Calculated properties

Task: estimate the HSE06 + spin-orbit coupling result for the Ga0.75In0.25As/Ga0.625In0.375As heterojunction, (001) orientation, at the in-plane lattice constant of In0.3125Ga0.6875As.
Answer: CBO (Ga0.625In0.375As − Ga0.75In0.25As) -0.0678 eV, VBO (Ga0.75In0.25As − Ga0.625In0.375As) -0.00509 eV, calculated energy gap of Ga0.75In0.25As 0.829 eV and calculated energy gap of Ga0.625In0.375As 0.756 eV